Task: estimate the PET-OMAD-S (machine-learned potential) result for Zn2InBi2 in I4/mmm.
Answer: lowest zone-center optical phonon frequency (negative if imaginary) 44.86 1/cm

Task: estimate the SevenNet-l3i5 (machine-learned potential) result for monoclinic Ti2Cr2C3 in C2/m, #12.
Answer: lowest zone-center optical phonon frequency (negative if imaginary) 186.2 1/cm